Calculated properties

Cu(hfac)(vtms) adsorbed on Al-terminated θ-CuAl2(001) precovered with 5.5 CH3 per nm², 1.83 nm² cell, hfac: hexafluoroacetylacetonate, vtms: vinyltrimethylsilane, SiC5H12 / rev-vdW-DF2 (remark: the surface itself rearranges; the layer rearranges into a higher form than its reference, and a lower one may exist; it may split as it lands) / d_Cu–O of the adsorbed species: 2.14 Å / max. O-C bond length (adsorbate): 1.43 Å / max. C-F bond length (adsorbate): 1.37 Å